According to LDA on r2SCAN+rVV10 geometries, a shorted capacitor of polar (Pca21) HfO2 (001) between Mo(110) electrodes (8 cation planes thick, bcc Mo strained to fit the film, abrupt single-domain model, polarization counted from cubic fluorite, with 1 O removed for each outermost cation at its top interface, polarized toward the top interface) (remark: not checked against measurements) has a top-contact Schottky barrier for electrons minus that of the stoichiometric contact of -1.51 eV.
According to LDA on r2SCAN+rVV10 geometries, a shorted capacitor of polar (Pca21) ZrO2 (001) between Ti-ended TiN(111) electrodes (8 cation planes thick, rock-salt TiN strained to fit the film, abrupt single-domain model, polarization counted from cubic fluorite, with 1/2 N added for each outermost cation at its top interface, polarized toward the top interface) (remark: not checked against measurements; a band edge is near the Fermi level in r2SCAN+rVV10, so carriers may spill into the film in the reference capacitor; electrons in the film probably pin an interface's barrier in the reference capacitor) has a top-contact Schottky barrier for electrons minus that of the stoichiometric contact of 0.14 eV.
According to PBEsol on r2SCAN+rVV10 geometries, a shorted metal-ferroelectric-metal structure of Pca2_1 Hf0.5Zr0.5O2(001) with Ti-terminated TiN(111) as top and bottom electrodes (8 cation planes thick, ordered alloy, rock-salt TiN strained to fit the film, abrupt single-domain model, polarization counted from cubic fluorite, with 1/2 O removed and 1/2 F added for each outermost cation at its top interface, polarized away from the top interface) (remark: not checked against measurements; the film became distorted at an interface; the reference film became distorted at an interface) has a top-contact Schottky barrier for electrons minus that of the stoichiometric contact of 0.00 eV.
According to TASK on r2SCAN+rVV10 geometries, a wurtzite Al0.67Sc0.33N(0001) film sandwiched between two Mo(110) electrodes under short-circuit boundary conditions (8 cation planes thick, ordered alloy with zigzag chains of the rarer cation, bcc Mo strained to fit the film, abrupt single-domain model, with 1 N removed and 1 O added for each outermost cation at its top interface, polarized away from the top interface) (remark: not checked against measurements) has a top-contact Schottky barrier for electrons minus that of the stoichiometric contact of -0.11 eV.